Relaxed structures from a DFT study of Rh on Zr's site in HfZrO4 (P-1)

They can include metastable forms and reference structures, such as a clean host or a free molecule. Learned potentials proposed many of the starting structures, and made any amorphous part.

A periodic cell (Hf12O48RhZr11, net moment 1 μB), relaxed in HSE06 with forces of up to 0.24 eV/Å left:
72
Lattice="-6.0065 5.1987 -5.2178 -6.0416 -5.2094 -5.2139 -3.3502 0.0228 10.493" pbc="T T T"
O -8.567 -0.88 -7.014
Rh -10.202 0.138 -6.907
Hf -7.358 -2.407 -6.276
Hf -7.397 2.763 -6.299
O -9.122 1.631 -6.015
O -10.894 -1.171 -5.334
O -6.273 -3.933 -5.07
O -6.239 1.254 -5.09
O -11.48 1.371 -4.964
O -8.091 -1.73 -4.401
O -8.112 3.443 -4.43
Hf -9.823 -2.791 -4.102
Hf -9.838 2.343 -4.111
Zr -12.025 -0.179 -3.668
Zr -6.918 -0.221 -3.671
O -8.616 0.88 -3.361
O -5.346 -1.362 -2.702
O -10.469 -1.341 -2.691
O -5.246 3.892 -2.695
O -5.793 1.38 -2.475
O -5.782 -3.924 -2.44
O -10.916 1.335 -2.408
O -12.789 -0.887 -1.762
O -7.635 -0.887 -1.776
O -2.53 -0.893 -1.801
O -7.638 4.302 -1.822
Zr -9.322 0.232 -1.461
Zr -4.231 0.232 -1.495
Zr -14.494 0.209 -1.448
Hf -6.437 -2.417 -1.03
Hf -6.41 2.866 -1.044
O -8.188 -3.486 -0.757
O -3.038 1.732 -0.783
O -8.142 1.739 -0.743
O -10.021 -1.26 -0.068
O -4.899 -1.236 -0.092
O -10.469 1.281 0.193
O -5.348 1.312 0.154
O -7.242 -1.686 0.832
O -7.174 3.513 0.828
O -12.343 -1.69 0.857
Hf -8.927 -2.818 1.134
Hf -8.89 2.408 1.139
Zr -0.904 -0.23 1.527
Zr -11.108 -0.213 1.567
Zr -6.018 -0.215 1.552
O -2.596 0.895 1.826
O -7.762 -4.306 1.886
O -12.838 0.922 1.94
O -7.722 0.905 1.878
O -4.459 -1.345 2.522
O -9.61 -1.34 2.56
O -9.571 3.858 2.551
O -10.067 -3.855 2.806
O -10.04 1.338 2.792
O -4.903 1.352 2.77
O -6.767 -0.89 3.455
Zr -3.337 0.228 3.731
Zr -8.46 0.237 3.77
Hf -5.571 -2.381 4.187
Hf -5.546 2.841 4.172
O -7.279 -3.503 4.527
O -7.261 1.732 4.487
O -4.003 -1.258 5.143
O -9.125 -1.263 5.172
O -9.14 3.937 5.178
O -4.462 1.283 5.39
O -6.322 -1.716 6.081
Hf -8.053 -2.785 6.385
Hf -8.011 2.403 6.357
Zr -5.125 -0.209 6.797
O -6.84 0.895 7.092

A periodic cell (Hf12O48RhZr11, charge -1), relaxed in HSE06 with forces of up to 0.22 eV/Å left:
72
Lattice="-6.0065 5.1987 -5.2178 -6.0416 -5.2094 -5.2139 -3.3502 0.0228 10.493" pbc="T T T"
O -8.474 -0.904 -7.017
Rh -10.182 0.098 -6.977
Hf -7.355 -2.4 -6.285
Hf -7.43 2.752 -6.295
O -9.143 1.646 -6.023
O -10.921 -1.175 -5.313
O -6.267 -3.95 -5.073
O -6.248 1.246 -5.089
O -11.55 1.443 -4.858
O -8.086 -1.751 -4.384
O -8.112 3.449 -4.426
Hf -9.836 -2.782 -4.111
Hf -9.837 2.329 -4.122
Zr -12.028 -0.175 -3.672
Zr -6.92 -0.236 -3.669
O -8.618 0.868 -3.36
O -5.335 -1.358 -2.704
O -10.471 -1.345 -2.682
O -5.268 3.852 -2.727
O -5.803 1.362 -2.47
O -5.826 -3.905 -2.443
O -10.905 1.319 -2.382
O -12.799 -0.89 -1.762
O -7.635 -0.897 -1.777
O -2.536 -0.889 -1.804
O -7.646 4.303 -1.819
Zr -4.239 0.235 -1.495
Zr -14.507 0.207 -1.45
Zr -9.318 0.228 -1.449
Hf -6.425 -2.437 -1.036
Hf -6.402 2.881 -1.042
O -8.196 -3.488 -0.762
O -3.048 1.738 -0.788
O -8.135 1.735 -0.741
O -10.034 -1.267 -0.068
O -4.902 -1.229 -0.095
O -10.462 1.279 0.199
O -5.357 1.31 0.153
O -7.268 -1.659 0.82
O -7.197 3.523 0.824
O -12.351 -1.71 0.851
Hf -8.927 -2.819 1.13
Hf -8.899 2.403 1.139
Zr -6.024 -0.222 1.547
Zr -0.892 -0.225 1.534
Zr -11.127 -0.229 1.583
O -2.614 0.882 1.816
O -7.782 -4.317 1.883
O -12.829 0.915 1.856
O -7.717 0.916 1.881
O -4.467 -1.356 2.517
O -9.554 -1.347 2.548
O -9.583 3.859 2.541
O -10.081 -3.857 2.8
O -10.035 1.339 2.796
O -4.91 1.354 2.767
O -6.762 -0.886 3.452
Zr -3.343 0.228 3.721
Zr -8.47 0.227 3.765
Hf -5.577 -2.388 4.186
Hf -5.557 2.838 4.17
O -7.298 -3.485 4.496
O -7.269 1.724 4.48
O -4.008 -1.258 5.135
O -9.125 -1.266 5.175
O -9.149 3.93 5.162
O -4.469 1.279 5.385
O -6.326 -1.713 6.075
Hf -8.055 -2.806 6.397
Hf -8.029 2.395 6.355
Zr -5.133 -0.212 6.792
O -6.848 0.893 7.088

A periodic cell (Hf12O48RhZr11, charge -2, net moment 1 μB), relaxed in HSE06 with forces of up to 0.26 eV/Å left:
72
Lattice="-6.0065 5.1987 -5.2178 -6.0416 -5.2094 -5.2139 -3.3502 0.0228 10.493" pbc="T T T"
O -8.44 -0.904 -7.005
Rh -10.177 0.087 -7.011
Hf -7.346 -2.402 -6.282
Hf -7.401 2.791 -6.275
O -9.074 1.798 -5.967
O -10.951 -1.261 -5.266
O -6.258 -3.948 -5.085
O -6.25 1.246 -5.079
O -11.529 1.427 -4.867
O -8.085 -1.76 -4.378
O -8.089 3.5 -4.388
Hf -9.845 -2.781 -4.109
Hf -9.798 2.343 -4.139
Zr -12.023 -0.188 -3.683
Zr -6.907 -0.252 -3.648
O -8.606 0.864 -3.356
O -5.454 3.697 -2.783
O -5.316 -1.38 -2.692
O -10.462 -1.34 -2.668
O -5.85 -3.899 -2.465
O -10.904 1.315 -2.383
O -5.811 1.274 -2.442
O -12.786 -0.874 -1.757
O -7.638 -0.912 -1.767
O -2.506 -0.855 -1.804
O -7.663 4.329 -1.767
Zr -14.506 0.219 -1.463
Zr -9.329 0.218 -1.45
Zr -4.234 0.221 -1.488
Hf -6.423 2.858 -1.051
Hf -6.41 -2.455 -1.043
O -8.2 -3.472 -0.758
O -3.051 1.742 -0.788
O -8.147 1.726 -0.743
O -10.045 -1.264 -0.055
O -4.901 -1.235 -0.088
O -10.46 1.282 0.188
O -5.36 1.285 0.157
O -7.255 -1.672 0.828
O -7.218 3.515 0.835
O -12.364 -1.725 0.86
Hf -8.927 -2.812 1.135
Hf -8.909 2.404 1.142
Zr -11.162 -0.228 1.605
Zr -6.021 -0.225 1.551
Zr -0.874 -0.219 1.557
O -2.628 0.881 1.826
O -12.791 0.95 1.76
O -7.781 -4.325 1.86
O -7.727 0.904 1.865
O -4.466 -1.353 2.522
O -9.57 3.875 2.524
O -9.523 -1.344 2.554
O -10.078 -3.845 2.787
O -10.03 1.356 2.798
O -4.932 1.368 2.765
O -6.755 -0.869 3.456
Zr -3.346 0.242 3.716
Zr -8.478 0.226 3.757
Hf -5.573 -2.383 4.175
Hf -5.564 2.838 4.177
O -7.315 -3.447 4.451
O -7.279 1.732 4.459
O -4.01 -1.256 5.132
O -9.116 3.949 5.144
O -9.123 -1.258 5.182
O -4.473 1.284 5.384
O -6.329 -1.697 6.061
Hf -8.055 -2.81 6.395
Hf -8.047 2.371 6.359
Zr -5.132 -0.209 6.789
O -6.849 0.89 7.085

A periodic cell (Hf12O48RhZr11, charge -3), relaxed in HSE06 with forces of up to 0.35 eV/Å left:
72
Lattice="-6.0065 5.1987 -5.2178 -6.0416 -5.2094 -5.2139 -3.3502 0.0228 10.493" pbc="T T T"
O -8.455 -0.786 -6.868
Hf -7.354 -2.374 -6.302
Hf -7.328 2.857 -6.296
O -9.063 1.931 -6.103
Rh -10.005 0.193 -5.85
O -6.26 -3.962 -5.183
O -11.009 -1.466 -5.236
O -6.251 1.262 -5.089
O -11.523 1.325 -5.031
O -8.061 3.5 -4.415
O -8.049 -1.814 -4.33
Hf -9.742 2.33 -4.183
Hf -9.824 -2.838 -4.097
Zr -11.995 -0.236 -3.697
Zr -6.906 -0.243 -3.657
O -8.495 0.966 -3.276
O -5.479 3.704 -2.789
O -6.06 -3.729 -2.665
O -10.425 -1.358 -2.669
O -5.281 -1.333 -2.702
O -10.906 1.297 -2.446
O -5.79 1.271 -2.443
O -12.754 -0.862 -1.761
O -7.635 -0.897 -1.766
O -2.458 -0.794 -1.798
O -7.662 4.331 -1.761
Zr -14.487 0.249 -1.509
Zr -9.354 0.213 -1.456
Zr -4.231 0.204 -1.485
Hf -6.431 -2.455 -1.12
Hf -6.456 2.821 -1.097
O -8.238 -3.454 -0.799
O -3.055 1.76 -0.806
O -8.164 1.704 -0.723
O -10.044 -1.266 -0.06
O -4.895 -1.287 -0.104
O -5.355 1.208 0.152
O -10.493 1.28 0.17
O -7.232 -1.724 0.833
O -7.245 3.5 0.834
O -12.337 -1.771 0.898
Hf -8.949 -2.796 1.121
Hf -8.92 2.382 1.133
Zr -6.02 -0.26 1.537
Zr -0.82 -0.198 1.561
O -12.906 0.88 1.647
Zr -11.286 -0.17 1.68
O -7.759 -4.329 1.811
O -2.673 0.795 1.793
O -7.734 0.873 1.849
O -4.473 -1.387 2.509
O -9.559 3.888 2.515
O -9.559 -1.343 2.565
O -10.073 -3.826 2.74
O -10.03 1.387 2.788
O -4.939 1.361 2.761
O -6.745 -0.851 3.471
Zr -8.484 0.227 3.742
Zr -3.35 0.22 3.707
Hf -5.57 -2.398 4.161
Hf -5.555 2.833 4.187
O -7.33 -3.403 4.379
O -7.29 1.75 4.444
O -4.009 -1.263 5.123
O -9.062 3.966 5.13
O -9.13 -1.241 5.171
O -4.483 1.274 5.364
O -6.314 -1.717 6.067
Hf -8.078 -2.83 6.372
Hf -8.049 2.39 6.373
Zr -5.143 -0.203 6.768
O -6.856 0.879 7.067

A periodic cell (Hf12O48RhZr11, charge -4, net moment 1 μB), relaxed in HSE06 with forces of up to 0.14 eV/Å left:
72
Lattice="-6.0065 5.1987 -5.2178 -6.0416 -5.2094 -5.2139 -3.3502 0.0228 10.493" pbc="T T T"
Rh -10.021 0.505 -7.188
O -8.364 -0.831 -6.961
Hf -7.323 2.8 -6.267
O -8.985 1.812 -5.901
O -6.31 -3.959 -5.154
O -10.981 -1.396 -5.18
O -6.22 1.21 -5.07
O -11.465 1.351 -4.903
O -8.061 -1.787 -4.375
O -8.047 3.475 -4.345
Hf -9.813 -2.806 -4.121
Hf -9.757 2.312 -4.106
Zr -12.003 -0.247 -3.687
Zr -6.809 4.96 -3.67
Zr -6.873 -0.293 -3.637
O -8.575 0.828 -3.333
O -5.398 3.697 -2.757
O -10.403 -1.362 -2.667
O -5.273 -1.383 -2.669
O -5.95 -3.815 -2.597
O -10.89 1.294 -2.39
O -5.776 1.261 -2.439
O -2.457 -0.856 -1.771
O -12.697 -0.892 -1.733
O -7.591 -0.938 -1.736
O -7.613 4.315 -1.748
Zr -4.208 0.173 -1.486
Zr -9.327 0.167 -1.425
Zr -14.349 0.254 -1.359
Hf -6.36 -2.487 -1.04
Hf -6.392 2.829 -1.042
O -3.055 1.757 -0.841
O -8.155 -3.497 -0.747
O -8.139 1.691 -0.739
O -9.977 -1.331 -0.094
O -4.851 -1.285 -0.072
O -5.337 1.21 0.157
O -10.483 1.267 0.178
O -13.219 0.472 0.646
O -7.238 3.476 0.846
O -7.188 -1.728 0.887
O -12.238 -1.926 0.959
Hf -8.925 2.363 1.143
Hf -8.918 -2.818 1.181
Zr -5.995 -0.236 1.569
Zr -11.505 -0.11 1.645
O -7.761 -4.396 1.847
O -2.612 0.824 1.814
O -7.717 0.867 1.854
O -4.441 -1.385 2.538
O -9.528 3.856 2.549
O -9.461 -1.362 2.58
O -10.072 -3.867 2.755
O -10.03 1.364 2.79
O -4.884 1.361 2.766
O -6.637 -0.721 3.54
Zr -8.487 0.195 3.743
Zr -3.292 0.223 3.725
O -7.451 -3.114 4.13
Hf -10.667 -2.369 4.163
Hf -5.566 -2.398 4.158
Hf -5.511 2.791 4.207
O -7.295 1.768 4.442
O -3.984 -1.268 5.147
O -9.099 -1.273 5.226
O -9.097 3.902 5.164
O -4.432 1.235 5.376
O -6.239 -1.874 6.135
Hf -8.02 -2.899 6.332
Hf -8.012 2.348 6.379
Zr -5.072 -0.239 6.812
O -6.858 0.768 7.04

A periodic cell (Hf12O48RhZr11, charge -5), relaxed in HSE06 with forces of up to 0.26 eV/Å left:
72
Lattice="-6.0065 5.1987 -5.2178 -6.0416 -5.2094 -5.2139 -3.3502 0.0228 10.493" pbc="T T T"
Rh -9.621 1.052 -7.51
O -8.444 -1.008 -7.009
Hf -7.33 -2.399 -6.31
Hf -7.421 2.772 -6.298
O -8.994 1.708 -5.777
O -6.319 -3.98 -5.183
O -11.002 -1.385 -5.16
O -6.236 1.242 -5.05
O -11.492 1.378 -4.9
O -8.087 3.498 -4.363
O -8.087 -1.767 -4.349
Hf -9.838 -2.792 -4.112
Hf -9.797 2.342 -4.064
Zr -12.012 -0.215 -3.686
Zr -6.901 -0.253 -3.638
O -8.59 0.87 -3.288
O -5.469 3.711 -2.772
O -10.431 -1.327 -2.65
O -5.322 -1.299 -2.685
O -6.165 -3.728 -2.64
O -10.907 1.318 -2.388
O -5.803 1.299 -2.427
O -2.493 -0.838 -1.784
O -7.619 -0.903 -1.716
O -12.737 -0.841 -1.71
O -7.644 4.344 -1.735
Zr -4.241 0.205 -1.487
Zr -14.453 0.248 -1.402
Zr -9.333 0.203 -1.41
Hf -6.385 -2.481 -1.072
Hf -6.4 2.87 -1.049
O -3.058 1.726 -0.783
O -8.195 -3.465 -0.748
O -8.151 1.734 -0.735
O -9.985 -1.301 -0.088
O -4.858 -1.276 -0.079
O -5.365 1.23 0.148
O -10.492 1.307 0.194
O -12.272 -1.883 0.903
O -7.205 -1.717 0.876
O -7.252 3.514 0.862
O -13.291 0.491 1.015
Hf -8.917 2.392 1.15
Hf -8.931 -2.797 1.164
Zr -6.008 -0.225 1.544
Zr -0.813 -0.204 1.544
Zr -11.364 -0.148 1.713
O -7.787 -4.373 1.836
O -2.68 0.813 1.808
O -7.694 0.886 1.822
O -4.456 -1.357 2.547
O -9.568 3.89 2.514
O -9.458 -1.338 2.563
O -10.081 -3.844 2.746
O -9.9 1.381 2.824
O -4.923 1.388 2.765
O -6.674 -0.76 3.483
Zr -3.32 0.246 3.717
Zr -8.464 0.217 3.758
O -7.401 -3.231 4.217
Hf -5.573 -2.366 4.167
Hf -5.535 2.834 4.206
O -7.287 1.763 4.442
O -3.987 -1.249 5.138
O -9.128 3.898 5.113
O -9.157 -1.224 5.191
O -4.46 1.263 5.369
O -6.314 -1.69 6.022
Hf -8.051 -2.821 6.346
Hf -8.038 2.404 6.374
Zr -5.115 -0.209 6.791
O -6.867 0.852 7.074

A periodic cell (Hf12O48RhZr11, charge +3, net moment 4 μB), relaxed in HSE06 with forces of up to 0.12 eV/Å left:
72
Lattice="-6.0065 5.1987 -5.2178 -6.0416 -5.2094 -5.2139 -3.3502 0.0228 10.493" pbc="T T T"
O -8.699 -0.902 -7.016
Rh -10.246 0.034 -6.982
Hf -7.292 -2.489 -6.238
O -9.24 1.472 -6.038
O -10.946 -1.017 -5.44
O -6.253 1.255 -5.115
O -6.275 -3.927 -5.049
O -8.103 -1.675 -4.464
O -8.146 3.446 -4.505
Hf -9.779 -2.773 -4.099
Hf -9.897 2.428 -4.023
Zr -6.912 -0.2 -3.679
Zr -12.053 -0.133 -3.672
O -8.642 0.903 -3.445
O -5.37 -1.4 -2.703
O -10.484 -1.323 -2.741
O -5.26 3.87 -2.737
O -5.79 1.361 -2.488
O -10.91 1.363 -2.396
O -5.722 -3.992 -2.349
O -7.653 4.287 -1.866
O -2.588 -1.018 -1.828
O -12.777 -0.865 -1.773
O -7.652 -0.882 -1.772
Zr -9.336 0.234 -1.498
Zr -4.23 0.23 -1.506
Zr -14.46 0.218 -1.444
Hf -6.449 -2.419 -1.073
Hf -6.444 2.846 -1.068
O -8.152 1.747 -0.779
O -3.02 1.738 -0.799
O -8.195 -3.485 -0.723
O -10.008 -1.267 -0.087
O -4.949 -1.188 -0.068
O -10.458 1.281 0.167
O -5.32 1.391 0.152
O -5.586 -3.638 0.39
O -7.308 -1.644 0.829
O -7.159 3.526 0.809
O -12.324 -1.709 0.869
Hf -8.877 2.416 1.106
Hf -9.063 -2.883 1.157
Zr -0.959 -0.271 1.497
Zr -11.088 -0.179 1.489
Zr -5.946 -0.081 1.591
O -7.738 0.859 1.817
O -2.574 0.94 1.838
O -7.781 -4.261 1.894
O -12.846 0.881 1.877
O -4.445 -1.303 2.545
O -9.698 -1.372 2.577
O -9.555 3.836 2.565
O -10.09 -3.91 2.814
O -10.063 1.309 2.783
O -4.891 1.361 2.769
O -6.772 -0.899 3.397
Zr -8.465 0.205 3.747
Zr -3.315 0.234 3.757
Hf -5.582 -2.365 4.185
Hf -10.617 2.831 4.163
Hf -5.563 2.847 4.151
O -7.288 -3.484 4.511
O -7.275 1.73 4.451
O -9.109 -1.266 5.17
O -3.995 -1.259 5.158
O -9.14 3.934 5.158
O -4.5 1.265 5.391
O -6.329 -1.718 6.053
Hf -7.981 2.364 6.336
Hf -8.025 -2.777 6.372
Zr -5.14 -0.251 6.803
O -6.84 0.867 7.092

A periodic cell (Hf12O48RhZr11, charge +5, net moment 4 μB), relaxed in HSE06:
72
Lattice="-6.0065 5.1987 -5.2178 -6.0416 -5.2094 -5.2139 -3.3502 0.0228 10.493" pbc="T T T"
O -8.773 -0.824 -6.911
Rh -10.344 0.257 -6.775
Hf -7.312 -2.529 -6.228
O -9.142 1.583 -6.032
O -10.864 -1.151 -5.335
O -11.357 1.209 -5.236
O -6.207 1.264 -5.151
O -6.277 -3.945 -5.072
O -8.118 3.436 -4.471
O -8.069 -1.74 -4.385
Hf -9.783 -2.824 -4.106
Hf -9.862 2.453 -4.064
Zr -12.077 -0.233 -3.665
Zr -6.926 -0.176 -3.707
O -8.658 0.908 -3.452
O -10.449 -1.335 -2.7
O -5.391 -1.325 -2.711
O -5.254 3.986 -2.636
O -10.985 1.365 -2.517
O -5.774 1.44 -2.508
O -5.801 -3.882 -2.427
O -12.79 -0.985 -1.768
O -2.555 -0.946 -1.81
O -7.684 4.208 -1.833
O -7.648 -0.752 -1.742
Zr -9.439 0.171 -1.575
Zr -4.245 0.199 -1.528
Zr -14.45 0.209 -1.442
Hf -6.527 -2.33 -1.053
Hf -6.322 2.9 -1.068
Hf -11.475 -2.369 -1.049
O -8.21 -3.465 -0.76
O -8.121 1.757 -0.837
O -3.059 1.767 -0.838
O -4.91 -1.277 -0.093
O -10.007 -1.249 -0.074
O -10.447 1.279 0.105
O -5.351 1.309 0.123
O -7.165 3.471 0.8
O -12.337 -1.682 0.891
O -7.2 -1.747 0.868
Hf -8.931 -2.835 1.145
Hf -8.931 2.448 1.161
Zr -0.944 -0.253 1.524
Zr -11.145 -0.152 1.488
Zr -6.038 -0.17 1.554
O -7.796 0.881 1.809
O -2.583 0.882 1.825
O -7.732 -4.324 1.876
O -12.935 0.897 2.027
O -4.483 -1.319 2.542
O -9.758 -1.325 2.585
O -9.543 3.85 2.582
O -10.027 -3.884 2.805
O -10.116 1.346 2.759
O -4.889 1.366 2.754
O -6.798 -0.821 3.487
Zr -8.575 0.128 3.699
Zr -3.344 0.216 3.74
Hf -5.601 -2.364 4.181
Hf -10.613 2.859 4.171
O -7.26 -3.527 4.549
O -7.227 1.71 4.459
O -9.131 -1.284 5.155
O -3.992 -1.276 5.156
O -9.103 3.92 5.193
O -4.479 1.28 5.384
O -6.304 -1.747 6.088
Hf -8.051 -2.743 6.379
Hf -8.01 2.443 6.419
Zr -5.132 -0.214 6.791
O -6.854 0.881 7.021

A periodic cell (Hf12O48RhZr11, charge +5), relaxed in DD-RSH-CAM with forces of up to 0.13 eV/Å left:
72
Lattice="-6.0065 5.1987 -5.2178 -6.0416 -5.2094 -5.2139 -3.3502 0.0228 10.493" pbc="T T T"
O -8.891 -0.849 -7.018
Rh -10.454 -0.124 -6.988
Hf -7.256 -2.508 -6.229
O -10.147 1.373 -5.795
O -11.012 -1.14 -5.538
O -6.237 1.28 -5.147
O -6.228 -3.886 -5.014
O -11.301 1.445 -4.979
O -8.205 -1.566 -4.609
O -8.129 3.442 -4.615
Hf -9.772 -2.835 -4.099
Hf -9.783 2.527 -3.905
Zr -6.931 -0.193 -3.704
Zr -12.093 -0.239 -3.601
O -8.565 1.004 -3.369
O -10.485 -1.333 -2.776
O -5.332 3.789 -2.785
O -5.403 -1.475 -2.685
O -5.754 1.274 -2.497
O -10.9 1.386 -2.427
O -5.829 -4.27 -2.228
O -7.685 4.177 -1.965
O -2.523 -1.018 -1.879
O -7.734 -0.937 -1.909
O -12.763 -0.915 -1.782
Zr -9.38 0.216 -1.519
Zr -4.163 0.187 -1.497
Zr -14.398 0.266 -1.432
Hf -6.518 2.699 -1.102
Hf -6.522 -2.252 -1.009
O -2.959 1.67 -0.761
O -8.072 -3.538 -0.681
O -8.159 1.647 -0.721
O -10.056 -1.244 -0.094
O -4.911 -1.202 -0.043
O -5.304 1.366 0.149
O -10.47 1.305 0.165
O -7.155 3.522 0.745
O -7.289 -1.571 0.76
O -12.367 -1.661 0.938
Hf -8.888 2.416 1.109
Hf -8.921 -2.779 1.157
Zr -0.989 -0.289 1.425
Zr -11.131 -0.123 1.478
Zr -6.035 -0.137 1.571
O -7.648 -4.21 1.923
O -7.718 0.971 1.92
O -2.51 0.967 1.865
O -12.928 0.934 2.007
O -9.482 3.887 2.538
O -9.778 -1.306 2.591
O -4.45 -1.258 2.577
O -9.972 -3.874 2.82
O -10.102 1.352 2.771
O -4.832 1.355 2.791
O -6.82 -0.922 3.377
Zr -8.468 0.222 3.736
Zr -3.273 0.248 3.773
Hf -10.49 2.911 4.1
Hf -5.555 -2.325 4.171
Hf -5.511 2.795 4.168
O -7.212 -3.494 4.548
O -7.209 1.689 4.513
O -3.965 -1.235 5.147
O -9.102 3.984 5.133
O -9.112 -1.258 5.177
O -4.397 1.325 5.405
O -6.289 -1.634 6.012
Hf -7.937 -2.688 6.331
Hf -7.943 2.296 6.322
Zr -5.066 -0.184 6.79
O -6.774 0.886 7.133

A periodic cell (Hf12O48RhZr11, charge +5, net moment 2 μB), relaxed in DD-RSH-CAM with forces of up to 0.18 eV/Å left:
72
Lattice="-6.0065 5.1987 -5.2178 -6.0416 -5.2094 -5.2139 -3.3502 0.0228 10.493" pbc="T T T"
O -8.772 -0.921 -7.083
Rh -10.453 -0.079 -7.024
Hf -7.309 -2.504 -6.239
O -10.078 1.382 -5.758
O -11.019 -1.057 -5.57
O -6.238 1.283 -5.139
O -6.222 -3.882 -4.993
O -11.287 1.455 -4.993
O -8.127 3.423 -4.613
O -8.169 -1.622 -4.541
Hf -9.753 -2.862 -4.06
Hf -9.788 2.509 -3.921
Zr -6.96 -0.191 -3.689
Zr -12.077 -0.23 -3.599
O -8.564 0.997 -3.351
O -10.475 -1.331 -2.771
O -5.337 3.753 -2.826
O -5.408 -1.511 -2.691
O -5.752 1.239 -2.485
O -10.896 1.381 -2.423
O -6.031 -4.198 -2.176
O -2.532 -1.028 -1.884
O -7.721 -0.916 -1.872
O -7.675 4.198 -1.948
O -12.768 -0.92 -1.797
Zr -9.373 0.224 -1.505
Zr -4.165 0.19 -1.489
Zr -14.402 0.253 -1.43
Hf -6.499 2.709 -1.127
Hf -6.519 -2.255 -0.996
O -8.086 -3.532 -0.672
O -8.152 1.673 -0.738
O -2.969 1.657 -0.744
O -10.03 -1.251 -0.083
O -4.914 -1.178 -0.042
O -10.461 1.295 0.171
O -5.305 1.397 0.159
O -7.142 3.543 0.728
O -7.27 -1.585 0.792
O -12.368 -1.628 0.88
Hf -8.875 2.431 1.092
Hf -8.896 -2.797 1.164
Zr -0.984 -0.315 1.427
Zr -11.056 -0.2 1.468
Zr -6.027 -0.131 1.577
O -7.643 -4.215 1.94
O -2.545 0.911 1.86
O -7.725 0.974 1.907
O -13.067 0.905 2.026
O -9.483 3.882 2.534
O -9.717 -1.326 2.569
O -4.453 -1.266 2.575
O -9.98 -3.882 2.836
O -10.13 1.342 2.769
O -4.838 1.353 2.805
O -6.813 -0.919 3.396
Zr -8.454 0.252 3.722
Zr -3.28 0.243 3.775
Hf -10.497 2.908 4.102
Hf -5.534 -2.333 4.163
Hf -5.523 2.803 4.174
O -7.217 1.697 4.502
O -7.19 -3.523 4.569
O -9.13 -1.236 5.145
O -3.965 -1.237 5.147
O -9.106 3.983 5.117
O -4.402 1.32 5.417
O -6.283 -1.631 6.007
Hf -7.994 -2.561 6.218
Hf -7.953 2.305 6.334
Zr -5.058 -0.175 6.799
O -6.76 0.905 7.139

A periodic cell (Hf12O48RhZr11, charge +4, net moment 3 μB), relaxed in DD-RSH-CAM with forces of up to 0.20 eV/Å left:
72
Lattice="-6.0065 5.1987 -5.2178 -6.0416 -5.2094 -5.2139 -3.3502 0.0228 10.493" pbc="T T T"
O -8.773 -0.938 -7.035
Rh -10.445 -0.032 -7.035
Hf -7.297 -2.509 -6.251
O -10.045 1.414 -5.759
O -11.056 -1.045 -5.552
O -6.259 -3.894 -5.056
O -6.239 1.28 -5.129
O -11.267 1.477 -4.987
O -8.105 3.445 -4.584
O -8.143 -1.633 -4.529
Hf -9.768 -2.832 -4.095
Hf -9.769 2.534 -3.904
Zr -12.055 -0.239 -3.651
Zr -6.948 -0.187 -3.685
O -8.568 0.994 -3.348
O -10.474 -1.325 -2.783
O -5.338 3.792 -2.822
O -5.387 -1.394 -2.692
O -5.757 1.3 -2.486
O -5.855 -4.067 -2.363
O -10.896 1.386 -2.411
O -2.531 -1.009 -1.862
O -7.71 -0.929 -1.87
O -7.725 4.187 -1.943
O -12.762 -0.925 -1.817
Zr -14.399 0.246 -1.458
Zr -9.356 0.231 -1.505
Zr -4.194 0.205 -1.493
Hf -6.492 2.772 -1.11
Hf -6.489 -2.31 -1.048
O -2.982 1.678 -0.765
O -8.094 -3.547 -0.689
O -8.147 1.673 -0.724
O -10.021 -1.27 -0.095
O -4.905 -1.188 -0.057
O -10.458 1.271 0.177
O -5.316 1.378 0.154
O -7.246 -1.628 0.772
O -7.181 3.525 0.762
O -12.36 -1.632 0.884
Hf -8.889 -2.821 1.135
Hf -8.886 2.414 1.104
Zr -11.03 -0.218 1.477
Zr -0.958 -0.25 1.485
Zr -6.041 -0.154 1.556
O -7.625 -4.219 1.922
O -7.749 0.935 1.907
O -2.556 0.94 1.865
O -12.922 0.868 2.019
O -9.499 3.873 2.539
O -9.694 -1.34 2.574
O -4.479 -1.258 2.575
O -9.979 -3.89 2.803
O -10.135 1.332 2.8
O -4.862 1.361 2.79
O -6.82 -0.927 3.409
Zr -8.454 0.233 3.749
Zr -3.31 0.239 3.766
Hf -10.499 2.923 4.129
Hf -5.583 -2.355 4.196
Hf -5.53 2.805 4.163
O -7.23 1.705 4.501
O -7.224 -3.546 4.61
O -9.092 3.99 5.125
O -9.115 -1.265 5.169
O -4.014 -1.258 5.156
O -4.415 1.302 5.403
O -6.333 -1.695 6.065
Hf -8.069 -2.663 6.328
Hf -7.963 2.326 6.342
Zr -5.096 -0.204 6.793
O -6.777 0.903 7.124
